Computed values

We ran rev-vdW-DF2 on W2Al2SO7 (Imm2) (remark: doubtful: it includes the strain energy of another functional's geometry) and found that its energy of mixing from WAlO4 and WAlS4 in the Cmmm structure is 188.6 meV/atom.
We ran HSE on W2Al2S7O (Imm2, #44) (remark: doubtful: the cell and its end members may not have kept one structure) and found that its energy of mixing from WAlO4 and WAlS4 in the Cmmm structure is 18.50 meV/atom.